Computed values

[HSE06] ZnO (zinc oxide), hydrogen interstitial next to substitutional nitrogen on the oxygen site, charge +1, spin 1/2, about Cs symmetry, nucleus: Zn with 3 O at 1.90 to 1.93 Å and 1 H at 2.09 Å, 2.76 Å from the atom with the most spin: quadrupole coupling constant of ⁶⁷Zn = 53.9 MHz, ηQ = 0.15, ∫(ρ↑ − ρ↓) dV over the atom's Voronoi cell = 0.004 electrons, net s-electron spin within the atom's projector augmented-wave sphere = -0.002 electrons, integrated d spin density inside the atomic PAW sphere = 0.006 electrons
[a collision-limit estimate on PBE0-D3(BJ)] gas-phase reaction NbCl4(NEt2) → NbCl4 + NEt2 (remark: not checked against measurements): upper bound on log10(k∞/s⁻¹) at 200 °C = -6.0, upper bound on log10(k∞/s⁻¹) at 300 °C = -1.5, upper bound on log10(k∞/s⁻¹) at 400 °C = 1.7